{"formula": "reduced-density amorphous InGaZnO4 (ρ = 5.53 g cm⁻³)", "case": "In atom (bonded to 5 O; 3.28 Å from the defect) at interstitial H (charge -1; as a hydroxyl; nearest metals In at 2.6 Å, Ga at 2.6 Å, Ga at 3.1 Å, In at 3.3 Å and Ga at 3.4 Å)", "xc": "HSE06 on r2SCAN geometries", "remark": "such values missed their lab check, which had only other elements; a learned potential made the glass; metals trap two of the electrons, and in HSE06 such forms are almost never as stable as charge +1", "¹¹⁵In nuclear quadrupole coupling constant (C_Q) [MHz]": 345}
{"formula": "amorphous In-Ga-Zn-O (In:Ga:Zn = 3:1:1)", "case": "In atom (bonded to 6 O; 3.61 Å from the defect) at interstitial H (charge -1; as a hydroxyl; nearest metals In at 2.5 Å, Zn at 2.7 Å, In at 2.7 Å, In at 2.8 Å and Zn at 3.1 Å)", "xc": "r2SCAN", "remark": "such values missed their lab check, which had only other elements; a learned potential made the glass; it may ionize in a larger cell; metals trap two of the electrons, and in HSE06 such forms are almost never as stable as charge +1", "¹¹⁵In nuclear quadrupole coupling constant (C_Q) [MHz]": -136, "η (EFG)": 0.86}
{"formula": "amorphous In-Ga-Zn-O (In:Ga:Zn = 2:1:1)", "case": "In atom (bonded to 5 O; 3.30 Å from the defect) at interstitial H (charge +1; as a hydroxyl; nearest metals Ga at 2.5 Å, In at 2.7 Å, In at 3.0 Å, In at 3.3 Å and Zn at 3.5 Å)", "xc": "HSE06 on r2SCAN geometries", "remark": "such values missed their lab check, which had only other elements; a learned potential made the glass", "¹¹⁵In nuclear quadrupole coupling constant (C_Q) [MHz]": 240}
{"formula": "amorphous In-Ga-Zn oxide (In:Ga:Zn = 5:1:3)", "case": "In atom (bonded to 5 O at 2.05 to 2.20 Å), defect-free, quenched sample 3", "xc": "HSE06 on r2SCAN geometries", "remark": "such values missed their lab check, which had only other elements; a learned potential made the glass", "¹¹⁵In nuclear quadrupole coupling constant (C_Q) [MHz]": -125}
{"formula": "In2O3 (amorphous)", "case": "In atom (bonded to 6 O at 2.11 to 2.28 Å), defect-free, quenched sample 2", "xc": "r2SCAN with semicore states", "remark": "such values missed their lab check, which had only other elements; a learned potential made the glass", "¹¹⁵In nuclear quadrupole coupling constant (C_Q) [MHz]": 132}
{"formula": "amorphous In-Zn oxide (In:Zn = 1:1)", "case": "In atom (bonded to 5 O; 3.62 Å from the defect) at an O vacancy holding one H (charge +1; as H on metal; the missing O was bonded to 1 In and 3 Zn; nearest metals Zn at 1.9 Å, Zn at 2.0 Å, Zn at 2.2 Å, In at 2.4 Å and Zn at 3.0 Å)", "xc": "HSE06 on r2SCAN geometries", "remark": "such values missed their lab check, which had only other elements; a learned potential made the glass", "¹¹⁵In nuclear quadrupole coupling constant (C_Q) [MHz]": -328}
{"formula": "amorphous In-Ga-Zn-O (In:Ga:Zn = 4:2:3)", "case": "In atom (bonded to 5 O at 2.05 to 2.25 Å), defect-free, quenched sample 1", "xc": "HSE06 on r2SCAN geometries", "remark": "such values missed their lab check, which had only other elements; a learned potential made the glass", "¹¹⁵In nuclear quadrupole coupling constant (C_Q) [MHz]": -230}
{"formula": "In-Zn-O in the amorphous phase (In:Zn at. ratio 2:1)", "case": "In atom (bonded to 6 O; 2.19 Å from the defect) at an O vacancy (charge +2; the missing O was bonded to 3 In; nearest metals In at 2.2 Å, In at 2.4 Å, In at 2.6 Å, In at 3.2 Å and Zn at 3.3 Å)", "xc": "LAK on r2SCAN geometries", "remark": "such values missed their lab check, which had only other elements; a learned potential made the glass", "¹¹⁵In nuclear quadrupole coupling constant (C_Q) [MHz]": -150}
{"formula": "amorphous In-Ga-Zn-O (In:Ga:Zn = 1:1:4)", "case": "In atom (bonded to 6 O at 2.08 to 2.36 Å), defect-free, quenched sample 4", "xc": "r2SCAN", "remark": "such values missed their lab check, which had only other elements; a learned potential made the glass; the sign means little, as η is near 1", "¹¹⁵In nuclear quadrupole coupling constant (C_Q) [MHz]": -241, "η (EFG)": 0.97}
{"formula": "In-Zn-O in the amorphous phase (In:Zn at. ratio 5:1)", "case": "In atom (bonded to 5 O; 2.26 Å from the defect) at an O vacancy holding one H (charge +1; as H on metal; the missing O was bonded to 4 In; nearest metals In at 2.2 Å, In at 2.3 Å, In at 2.5 Å, In at 2.7 Å and Zn at 2.9 Å)", "xc": "HSE06 on r2SCAN geometries", "remark": "such values missed their lab check, which had only other elements; a learned potential made the glass", "¹¹⁵In nuclear quadrupole coupling constant (C_Q) [MHz]": -208}
{"formula": "amorphous In-Ga-Zn oxide (In:Ga:Zn = 2:1:2)", "case": "In atom (bonded to 6 O at 2.10 to 2.36 Å), defect-free, quenched sample 4", "xc": "r2SCAN with semicore states", "remark": "such values missed their lab check, which had only other elements; a learned potential made the glass", "¹¹⁵In nuclear quadrupole coupling constant (C_Q) [MHz]": -230}
{"formula": "amorphous In-Ga-Zn-O (In:Ga:Zn = 3:1:2)", "case": "In atom (bonded to 6 O at 2.14 to 2.38 Å), defect-free, quenched sample 7", "xc": "HSE06 on r2SCAN geometries", "remark": "such values missed their lab check, which had only other elements; a learned potential made the glass", "¹¹⁵In nuclear quadrupole coupling constant (C_Q) [MHz]": -139}
{"formula": "amorphous In-Ga-Zn-O (In:Ga:Zn = 2:2:1)", "case": "In atom (bonded to 6 O; 3.06 Å from the defect) at interstitial H (charge -1; as a hydroxyl; nearest metals Ga at 2.7 Å, In at 2.7 Å, In at 2.8 Å, In at 2.9 Å and In at 3.1 Å)", "xc": "LAK on r2SCAN geometries", "remark": "such values missed their lab check, which had only other elements; a learned potential made the glass; metals trap two of the electrons, and in HSE06 such forms are almost never as stable as charge +1", "¹¹⁵In nuclear quadrupole coupling constant (C_Q) [MHz]": 213}
{"formula": "In-Ga-O in the amorphous phase (In:Ga at. ratio 3:1)", "case": "In atom (bonded to 6 O; 3.71 Å from the defect) at an O vacancy holding one H (charge +1; as H on metal; the missing O was bonded to 3 In and 1 Ga; nearest metals In at 2.0 Å, In at 2.2 Å, In at 2.3 Å, Ga at 2.9 Å and In at 3.7 Å)", "xc": "r2SCAN", "remark": "such values missed their lab check, which had only other elements; a learned potential made the glass", "¹¹⁵In nuclear quadrupole coupling constant (C_Q) [MHz]": 97, "η (EFG)": 0.50}
{"formula": "In-Ga-O in the amorphous phase (In:Ga at. ratio 1:1)", "case": "In atom (bonded to 5 O and 1 H; to 5 O without the defect; 1.98 Å from the defect) at interstitial H (charge -1; as H on metal; nearest metals Ga at 1.7 Å, In at 2.0 Å, Ga at 3.3 Å, In at 3.3 Å and In at 3.4 Å)", "xc": "r2SCAN", "remark": "such values missed their lab check, which had only other elements; a learned potential made the glass; usually not the lowest form at this charge", "¹¹⁵In nuclear quadrupole coupling constant (C_Q) [MHz]": -210, "η (EFG)": 0.15}
{"formula": "amorphous In-Ga-Zn-O (In:Ga:Zn = 10:1:1)", "case": "In atom (bonded to 6 O; to 5 O without the defect; 3.04 Å from the defect) at an O vacancy holding one H (charge -1; as H on metal; the missing O was bonded to 4 In; nearest metals In at 1.7 Å, In at 1.9 Å, In at 2.2 Å, In at 3.1 Å and In at 3.7 Å)", "xc": "r2SCAN", "remark": "such values missed their lab check, which had only other elements; a learned potential made the glass; it may ionize in a larger cell; metals trap two of the electrons, and in HSE06 such forms are almost never as stable as charge +1", "¹¹⁵In nuclear quadrupole coupling constant (C_Q) [MHz]": -271, "η (EFG)": 0.67}
{"formula": "amorphous In-Ga-Zn oxide (In:Ga:Zn = 1:2:1)", "case": "In atom (bonded to 5 O and 1 H; to 5 O without the defect; 1.95 Å from the defect) at an O vacancy holding two H (charge +2; as one H on metal and a hydroxyl; the missing O was bonded to 1 In, 2 Ga and 1 Zn; nearest metals Zn at 1.8 Å, In at 2.0 Å, Ga at 2.4 Å, Ga at 2.8 Å and Ga at 3.2 Å)", "xc": "HSE06 on r2SCAN geometries", "remark": "such values missed their lab check, which had only other elements; a learned potential made the glass; includes a lasting rearrangement of the glass; the sign means little, as η is near 1", "¹¹⁵In nuclear quadrupole coupling constant (C_Q) [MHz]": 109}
{"formula": "amorphous In-Ga oxide (In:Ga = 1:5)", "case": "In atom (with a share of the trapped electrons; neighbours O at 2.14, 2.26, 2.36 and 2.56 Å; nearest metal Ga at 2.58 Å; 4.13 Å from the defect) at interstitial H (charge -1; as a hydroxyl; nearest metals Ga at 2.6 Å, Ga at 2.6 Å, Ga at 2.7 Å, Ga at 2.8 Å and Ga at 2.8 Å)", "xc": "r2SCAN", "remark": "such values missed their lab check, which had only other elements; a learned potential made the glass; metals trap two of the electrons, and in HSE06 such forms are almost never as stable as charge +1; includes a lasting rearrangement of the glass", "¹¹⁵In nuclear quadrupole coupling constant (C_Q) [MHz]": -372, "η (EFG)": 0.34}
{"formula": "amorphous In-Ga-Zn-O (In:Ga:Zn = 1:4:1)", "case": "In atom (bonded to 5 O; 3.96 Å from the defect) at an O vacancy (charge +2; the missing O was bonded to 1 In and 2 Ga; nearest metals Ga at 2.1 Å, Ga at 2.3 Å, Ga at 2.5 Å, In at 2.9 Å and Ga at 2.9 Å)", "xc": "r2SCAN", "remark": "such values missed their lab check, which had only other elements; a learned potential made the glass", "¹¹⁵In nuclear quadrupole coupling constant (C_Q) [MHz]": -241, "η (EFG)": 0.63}
{"formula": "amorphous In-Ga-Zn-O (In:Ga:Zn = 4:1:1)", "case": "In atom (bonded to 6 O; 3.72 Å from the defect) at an O vacancy (charge +2; the missing O was bonded to 3 In and 1 Zn; nearest metals In at 2.3 Å, In at 2.4 Å, In at 2.4 Å, Zn at 2.7 Å and Ga at 3.6 Å)", "xc": "r2SCAN", "remark": "such values missed their lab check, which had only other elements; a learned potential made the glass; includes a lasting rearrangement of the glass", "¹¹⁵In nuclear quadrupole coupling constant (C_Q) [MHz]": 217, "η (EFG)": 0.41}
{"formula": "amorphous In-Ga oxide (In:Ga = 1:2)", "case": "In atom (bonded to 5 O; to 6 O without the defect; 2.93 Å from the defect) at interstitial H (charge -1; as H on metal; nearest metals Ga at 1.5 Å, Ga at 2.1 Å, In at 2.8 Å, Ga at 2.8 Å and In at 2.9 Å)", "xc": "LAK on r2SCAN geometries", "remark": "such values missed their lab check, which had only other elements; a learned potential made the glass; usually not the lowest form at this charge; the sign means little, as η is near 1", "¹¹⁵In nuclear quadrupole coupling constant (C_Q) [MHz]": -234}
{"formula": "amorphous In-Ga-Zn oxide (In:Ga:Zn = 1:1:2)", "case": "In atom (bonded to 5 O at 2.04 to 2.25 Å), defect-free, quenched sample 1", "xc": "LAK on r2SCAN geometries", "remark": "such values missed their lab check, which had only other elements; a learned potential made the glass; the sign means little, as η is near 1", "¹¹⁵In nuclear quadrupole coupling constant (C_Q) [MHz]": -177}
{"formula": "amorphous In-Ga-Zn-O (In:Ga:Zn = 2:3:1)", "case": "In atom (bonded to 5 O and 1 H; to 6 O without the defect; 2.03 Å from the defect) at an O vacancy holding one H (charge +1; as H on metal; the missing O was bonded to 1 In and 2 Ga; nearest metals Ga at 1.7 Å, In at 2.0 Å, Ga at 2.8 Å, Ga at 2.9 Å and Ga at 3.3 Å)", "xc": "LAK on r2SCAN geometries", "remark": "such values missed their lab check, which had only other elements; a learned potential made the glass", "¹¹⁵In nuclear quadrupole coupling constant (C_Q) [MHz]": 299}
{"formula": "amorphous In-Ga-Zn-O (In:Ga:Zn = 3:2:1)", "case": "In atom (with a share of the trapped electrons; neighbours O at 2.27, 2.28, 2.51 and 2.64 Å; nearest metal In at 2.96 Å; 1.62 Å from the defect) at an O vacancy (charge 0; the missing O was bonded to 2 In and 1 Zn; nearest metals In at 1.6 Å, In at 2.3 Å, Ga at 2.8 Å, Zn at 2.9 Å and Ga at 3.4 Å)", "xc": "LAK on r2SCAN geometries", "remark": "such values missed their lab check, which had only other elements; a learned potential made the glass", "¹¹⁵In nuclear quadrupole coupling constant (C_Q) [MHz]": 237, "η (EFG)": 0.49}
{"formula": "amorphous In-Ga-Zn-O (In:Ga:Zn = 5:1:6)", "case": "In atom (with a share of the trapped electrons; neighbours O at 2.07, 2.20 and 2.41 Å; H at 2.19 Å; nearest metal Zn at 2.61 Å; 2.18 Å from the defect) at an O vacancy holding one H (charge -1; as H on metal; the missing O was bonded to 1 In, 1 Ga and 1 Zn; nearest metals Ga at 1.6 Å, In at 2.2 Å, Zn at 2.9 Å, In at 3.3 Å and In at 3.5 Å)", "xc": "HSE06 on r2SCAN geometries", "remark": "such values missed their lab check, which had only other elements; a learned potential made the glass; it may ionize in a larger cell; metals trap two of the electrons, and in HSE06 such forms are almost never as stable as charge +1", "¹¹⁵In nuclear quadrupole coupling constant (C_Q) [MHz]": -313, "η (EFG)": 0.46}